Computed values

compound, system, functional, remark, transition level above valence band of 4H-SiC (0/-2) [eV]
oxygen interstitial (O_i) in the vicinity of the SiO2–4H-SiC(11-20) interface, "0.0 Å from interface 1 in a-SiO2, bonded to 3 Si for q = +2 and to 2 Si for q = -2", r2SCAN, one site in one model; the defect moves or rebonds away from this site; the same calculation in HSE06 missed its lab check, 2.17